Measurements on InSb (F-43m) find a band gap of 0.17 eV (298 K).
Task: estimate the r2SCAN+D3(BJ) result for zinc-blende InSb (F-43m).
Answer: theoretical E_gap 0.2 eV

In experiments on HFeO2 (α, goethite, Pnma), the formation enthalpy is -133.6 kcal/mol.
Task: estimate the r2SCAN+rVV10 result for goethite (HFeO2) (Pnma, orthorhombic) (ferromagnetic) (remark: doubtful: it includes the strain energy of another functional's geometry).
Answer: formation energy from the elements -1.4 eV atom⁻¹

Q: What does PBEsol give for NbV2N3 (P-3m1, trigonal) (in the unit cell of Ti2NbN3)?
A: The density of electronic states g(E) within roughly 0.2 eV on either side of the Fermi level is 0.792 states/eV per atom.

Task: estimate the PBE result for Cs2IBr (R-3m, rhombohedral).
Answer: volumetric mass density 3.548 g/cm3, average nearest-neighbor distance ⟨d_NN⟩ 3.771 Å, a-axis lattice constant 5.379 Å, unit-cell edge length c 26.49 Å and average of the 6 shortest interatomic distances from the I site 3.892 Å

Task: estimate the GFN1-xTB (tight binding) result for HfSi7C8 (Pm, monoclinic).
Answer: V/N 12 Å³/atom

Task: estimate the PET-OMAD-S (machine-learned potential) result for Al7CuMo2Ta (Cm, monoclinic).
Answer: V/N 15 Å³/atom

Q: What does PBEsol give for AlGa2Sb3 (Imm2, orthorhombic)?
A: The a-axis lattice constant is 4.342 Å, the lattice constant b is 13.01 Å, the unit-cell edge length c is 6.122 Å, the volumetric mass density is 5.106 g/cm3, the average nearest-neighbor distance ⟨d_NN⟩ is 2.650 Å and the smallest first-neighbour distance of aluminum is 2.664 Å.

Q: What does PBEsol give for RuNiSi4 (R-3m) (at 6 GPa)?
A: The a-axis lattice constant is 3.813 Å, the unit-cell edge length c is 19.22 Å, the volumetric mass density is 5.601 g/cm3, the average nearest-neighbor distance ⟨d_NN⟩ is 2.323 Å, the smallest first-neighbour distance of ruthenium is 2.381 Å and the d_max from Ru to its first coordination shell is 2.424 Å.

Task: estimate the PBEsol result for Mg3Cd2O5 (I-4m2, tetragonal) (remark: doubtful).
Answer: directional harmonic mean hole mass ⟨1/m_h*⟩⁻¹ 0.849 mₑ

Task: estimate the LDA result for Al3NPAs (P3m1, trigonal) (under uniaxial strain of -1.2% in the [0001] direction).
Answer: V/N 17 Å³/atom

Q: What does PET-OMAD-S (machine-learned potential) give for W2ZnCdO8 (P2, monoclinic) (remark: without LO-TO splitting)?
A: The highest optical phonon frequency at Γ is 871 cm-1.

Q: What does SCAN give for pyrophanite (MnTiO3) (R-3) (+1% uniaxial strain along [0001])?
A: The net magnetization is 0.0 μ_B/atom.

Q: What does PBEsol give for Al4AsSb3 (R3m, rhombohedral) ((0001)-plane biaxial strain: +1%)?
A: The a-axis lattice constant is 4.313 Å, the unit-cell edge length c is 41.63 Å, the volumetric mass density is 4.071 g/cm3, the average nearest-neighbor distance ⟨d_NN⟩ is 2.597 Å, the smallest first-neighbour distance of aluminum is 2.468 Å and the d_max from Al to its first coordination shell is 2.664 Å.

Q: What does PET-MAD-S 1.6 (machine-learned potential) give for ZrAlB4 (Pmmm) (+2% biaxial strain in the (001) plane, other dimensions held) (remark: without LO-TO splitting)?
A: The highest optical phonon frequency at Γ is 867 cm-1.

Q: What does BLYP give for MoSiAs (P4/nmm, tetragonal)?
A: The V/N is 17 Å³/atom.

Q: What does MACE-MPA-0 (machine-learned potential) give for NiPtFe6 (P4/mmm, tetragonal)?
A: The formation energy from the elements is 0.0 eV atom⁻¹.